{"compound": "Cd3F2Br2Cl2", "space_group": "Fmmm", "method": "DFT (r2SCAN)", "maximum zone-centre phonon frequency ω_max of the modelled cell [1/cm]": 501.5}
{"compound": "tetragonal SnPbS2", "space_group": "P4/mmm", "method": "PET-OMAD-S (machine-learned potential)", "maximum zone-centre phonon frequency ω_max of the modelled cell [1/cm]": 139.8}
{"compound": "rock-salt TiN", "method": "PET-OMat-S (machine-learned potential)", "maximum zone-centre phonon frequency ω_max of the modelled cell [1/cm]": 529.9}
{"compound": "monoclinic ordered Na1.5Li0.5CO3", "space_group": "Cm", "method": "DFT (PBE)", "maximum zone-centre phonon frequency ω_max of the modelled cell [1/cm]": 1445}
{"compound": "ZnCdO2", "space_group": "P4/mmm", "method": "DFT (PBE)", "maximum zone-centre phonon frequency ω_max of the modelled cell [1/cm]": 453.1}
{"compound": "antiperovskite Sr3PbO", "method": "DFT (r2SCAN)", "maximum zone-centre phonon frequency ω_max of the modelled cell [1/cm]": 240.7}
{"compound": "Li2AgCu2Cl5", "space_group": "C2/m", "method": "MACE-MPA-0 (machine-learned potential)", "maximum zone-centre phonon frequency ω_max of the modelled cell [1/cm]": 346.5}
{"compound": "tetragonal ordered Cs0.5K1.5TaCl6", "space_group": "P-4m2", "method": "PET-OMat-S (machine-learned potential)", "maximum zone-centre phonon frequency ω_max of the modelled cell [1/cm]": 327.5, "Cs2TaCl6–K2TaCl6 mixing energy (Fm-3m endmembers as reference) [meV per atom]": 3.155}